First-principles data

Calculations on Cd8SeTe7 (Pmm2, #25) (keeping the Hg8SeTe7 lattice) with HISS yield a theoretical band gap of 1.78 eV.

With r2SCAN, we obtain for HgPbSe (mercury lead selenide) (P3m1, #156) a volume of 31.1 Å³ per atom.

With MS-PBEl, we obtain for Sc6RuTe2 (scandium ruthenium telluride) (P-62m, #189) (-1.5% axial strain in the [1-100] direction) (remark: doubtful: the cells may differ in a second way, such as a distortion that only some of them made, so their differences needn't come from the stated change) a density of states within about 0.2 eV of the Fermi level of 0.916 states/eV per atom.

Calculations on EuLi4P3 (europium lithium phosphide) (P4/mmm, #123) with r2SCAN yield a density of states within about 0.2 eV of the Fermi level of 0.364 states/eV per atom, a spin polarisation near the Fermi level of 22.10 %, a shear modulus (Hill average) of 38.67 GPa, a Young's modulus (Hill average) of 90.59 GPa, an elastic constant C11 of 104.3 GPa and an elastic constant C12 of 26.26 GPa.

With PBEsol, we obtain for Gd2Cu2S5 (gadolinium copper sulfide) (P42/m, #84) a net magnetic moment of 1.53 μB per atom.

With PBEsol+DMFT, we obtain for RbCrTeO6 (P312, #149) (under 10 GPa pressure) a theoretical band gap of 0.00 eV.

Calculations on the Ti-Zn-In compound TiZnIn (P63/mmc, #194) with LDA yield a density of states within about 0.2 eV of the Fermi level of 0.526 states/eV per atom.

Calculations on La4PdPt3Si4 (C2) (+1% biaxial strain in the (001) plane) with r2SCAN yield a volume of 22.5 Å³ per atom.

Calculations on Rb3ClBr2 (P-3m1, #164) with MACE-MPA-0+D3(BJ) (machine-learned potential) yield an elastic constant C44 of 11.95 GPa, a Poisson's ratio (Hill average) of 0.298, a longitudinal speed of sound in a polycrystal of 2.667 km/s, a transverse speed of sound in a polycrystal of 1.430 km/s and an elastic Debye temperature of 140.9 K.

Calculations on beta-U2N3 with PET-OMat-S (machine-learned potential) yield a lowest optical phonon at the zone centre (negative if imaginary) of 102.8 cm⁻¹.

Calculations on TiHfCN (R3m) with PBEsol+DMFT yield a largest lasting moment of a d shell in the paramagnet of 0.087 μB, a largest instantaneous moment of a d shell of 1.478 μB and a mass enhancement of the quasiparticles of 1.097.

With r2SCAN+D3(BJ), we obtain for C12H12Se4 (C2/m) (at 4.5 GPa) a theoretical band gap of 1.45 eV.

Calculations on Na2MgCl2Br2 (Cmmm, #65) with SevenNet-0+D3(BJ) (machine-learned potential) yield a volume of 24.8 Å³ per atom.

Calculations on AlNbF8 (Amm2) with PBEsol (remark: without LO-TO splitting) yield a highest zone-center phonon frequency of 864 cm⁻¹.

Calculations on TiNbAlC (P-6m2) with PBEsol yield a density of states within about 0.4 eV of the Fermi level of 0.365 states/eV per atom and an energy relative to the P-3m1 order with 0% unlike pairs of 3.040 meV/atom.

Calculations on Cd2Mg4S3Se3 (P3m1, #156) with PBEsol (remark: without LO-TO splitting) yield a highest zone-center phonon frequency of 373 cm⁻¹.

Calculations on the Zr-Pd compound ZrPd8 (I4/mmm, #139) with GFN1-xTB (tight binding) yield a shear modulus (Hill average) of 38.15 GPa, a Young's modulus (Hill average) of 104.7 GPa, an elastic constant C11 of 204.0 GPa, an elastic constant C12 of 87.57 GPa, an elastic constant C13 of 117.4 GPa and an elastic constant C33 of 172.0 GPa.

With rVV10, we obtain for C5OsSe5 (C2/c, #15) a mean electron effective mass of 1.79 electron masses.

With r2SCAN, we obtain for LiAgAl2Sn2Se8 (Imm2, #44) (+1% axial strain in the [001] direction) an onset of strong absorption (10 per μm) of 2.586 eV, a reflectance at 589 nm of 25.30 %, a refractive index at 589 nm of 2.982, an extinction coefficient at 589 nm of 0.335, a refractive index at 193 nm of 1.939 and an extinction coefficient at 193 nm of 2.296.

With r2SCAN, we obtain for Ge2SnTe4 (C2/m, #12) (-2.4% biaxial strain parallel to (001)) a volume of 29.7 Å³ per atom.

Calculations on 2H delafossite CuCrO2 (90° magnetic spiral) with PBEsol yield a mean distance to the nearest neighbour of 1.870 Å.

Calculations on the Zn-Pd-Ag compound ZnPd2Ag (Fm-3m, #225) (keeping the MgPd2Ag lattice) with r2SCAN yield a density of states within about 0.2 eV of the Fermi level of 0.205 states/eV per atom and a mean Fermi velocity of 9.077 10⁵ m/s.

With PBEsol, we obtain for CsSrBi (P4/nmm) (at 1 GPa) a mean electron effective mass of 0.17 electron masses.

In experiments on unstrained AgInSe2 (chalcopyrite, I-42d), the band gap is 1.24 eV (direct). With HSE06, we obtain for chalcopyrite AgInSe2 (+2.4% axial strain in the [001] direction) a theoretical band gap of 0.99 eV.